Simulation summary

a 2-atom Ir cluster on bare Si(100), with buckled dimers (p(2×2)), lowest form found, including any reaction with the surface by rev-vdW-DF2 (remark: the same calculation in r2SCAN+rVV10 missed its lab check; an atom lies within the surface; may include a change of the surface itself; it reacts with the surface, and a lower structure may well be missing) -> energy gain per atom on clustering of isolated adatoms (positive if clustering is favourable) 0.64 eV
bare Ru(0001), tricarbonyl(trimethylenemethane)ruthenium adsorbed on a full inhibitor layer of benzaldehyde (bound by benzaldehyde → C7H5O* + ½ H2; 2.5 per nm²), 1.57 nm² cell by transition-state theory on optB88-vdW//r2SCAN+rVV10 (remark: not checked against measurements; with estimated vibrations) -> k_B T² d ln k_des/dT for molecular desorption at 250 °C 0.74 eV, 150 °C rate constant for desorption as the intact molecule, as log10(k/s⁻¹) 8.7, 250 °C rate constant for desorption as the intact molecule, as log10(k/s⁻¹) 10.4, 350 °C rate constant for desorption as the intact molecule, as log10(k/s⁻¹) 11.5
a regular O atom near the interface of amorphous HfO2 on amorphous InGa3Zn2O8, 3.0 Å into the amorphous HfO2 from interface 2, total charge +1, reaction: O-H → H on another O, sought towards the channel's middle by r2SCAN (remark: one path at one site in one model; only H's modes are counted; not checked against measurements) -> ZPE(TS) − ZPE(initial state), H isotope -0.130 eV, ZPE correction to E_a,fwd with D in place of H -0.092 eV, ΔZPE‡_rev (H) -0.129 eV, ΔZPE‡_rev (D) -0.091 eV, zero-point energy of the products minus that of the reactants, with hydrogen -0.001 eV, ZPE(final state) − ZPE(initial state), D isotope -0.001 eV
W(110) surface carrying 14.2 adsorbed oxygen atoms per nm², with no termination before adsorption, reaction O(g) → O(surface), surface unit cell of 0.85 nm² by RPBE//r2SCAN+rVV10 (remark: r2SCAN+rVV10 missed its lab check) -> ΔE_r averaged over coverage from 0 to this value -6.43 eV
gaseous NbFCl⁻, triplet, anion of: chlorofluoroniobium by ωB97X-D3(BJ) (remark: a ground state's spin is unsure) -> harm. freq. (mode 1/4, ascending) 50 cm⁻¹, harm. freq. (mode 2/4, ascending) 53 cm⁻¹, harm. freq. (mode 3/4, ascending) 338 cm⁻¹, harm. freq. (mode 4/4, ascending) 584 cm⁻¹
gas-phase reaction NbPhCl4 → NbCl4 + Ph by a collision-limit estimate on CCSD(T)//PBE0-D3(BJ) (remark: not checked against measurements) -> log10 of the upper-bound first-order rate constant (s⁻¹) in the high-pressure limit at 200 °C -4.0, log10 of the upper-bound first-order rate constant (s⁻¹) in the high-pressure limit at 300 °C 0.1, log10 of the upper-bound first-order rate constant (s⁻¹) in the high-pressure limit at 400 °C 2.9
CH₃NH adsorbed on Si-terminated MnP-type RhSi(011) (axes b < a < c) by rev-vdW-DF2 -> closest N(ads)–Si(surf) contact 1.72 Å, d_C–H of the adsorbed species 1.10 Å, d_C–N of the adsorbed species 1.46 Å, d_N–H of the adsorbed species 1.02 Å
bare Co(0001) slab, reaction Ru(EtCp)2 → C14H17Ru* + H* (by C-H scission; Ru(EtCp)2 = bis(ethylcyclopentadienyl)ruthenium) at a full inhibitor layer of ethanol (bound by EtOH → C2H5O* + ½ H2; 5.4 per nm²), A = 1.47 nm², P = 10 Pa by transition-state theory on rev-vdW-DF2//r2SCAN+rVV10 (remark: not checked against measurements; an unconfirmed saddle; the inhibitors move aside, over an unknown barrier; with estimated vibrations) -> Arrhenius activation energy of the reaction from the adsorbed state at 250 °C 2.63 eV, log10 of the first-order rate constant for reaction of the adsorbed species, in s⁻¹, at 250 °C -12.2, log10 of the reactive sticking probability at 250 °C -26.2
InAl7N8 [Cm], Be on Al's site, an ordered alloy, on the 4b site with 4 N neighbours at a mean 1.89 Å, with the pure elements as reservoirs by rev-vdW-DF2 with HSE06 band edges (remark: not checked against measurements) -> E_form (E_F at midgap) 1.88 eV, most stable charge state with the Fermi level at midgap -1 e
CaSi [Cmcm], Ca–vacancy pair on the Si sublattice by PBEsol (remark: the same calculation in r2SCAN missed its lab check on diffusion in compounds; a lower path may exist) -> migration energy along a 2.89 eV, activation energy for diffusion along a (formation + migration), stoichiometric crystal at 300 °C 6.76 eV, E_m along b 3.13 eV, total diffusion barrier along the b axis including defect formation, at stoichiometry and 300 °C 7.00 eV
CMo [P6̄m2], V_C–H complex by RPBE on rescaled r2SCAN geometries (remark: not checked against measurements) -> log10 of the vacancy concentration per host atom required to trap 50% of the H at 100 °C -9.7, log10 of the vacancy concentration per host atom required to trap 50% of the H at 400 °C -5.6, log10 of the vacancy concentration per host atom required to trap 50% of the H at 800 °C -3.8
a-SiO₂ with 4.1 OH/nm², reaction O-H* + O-SiH2(NEt2)* → (O)2SiH2* + HNEt2 (later ligand exchange; following O-H* + SiH2(NEt2)2 → O-SiH2(NEt2)* + HNEt2; the grafted Si is bonded to one O of the surface), surface cell area 1.45 nm² by transition-state theory on rev-vdW-DF2//r2SCAN+rVV10 (remark: r2SCAN+rVV10 missed its lab check on barriers; may be largely strain; one patch of a glass that a learned potential made) -> base-10 logarithm of the barrier-crossing rate constant in s⁻¹ at 100 °C 5.2, base-10 logarithm of the barrier-crossing rate constant in s⁻¹ at 200 °C 6.7, base-10 logarithm of the barrier-crossing rate constant in s⁻¹ at 300 °C 7.7, base-10 logarithm of the barrier-crossing rate constant in s⁻¹ at 400 °C 8.4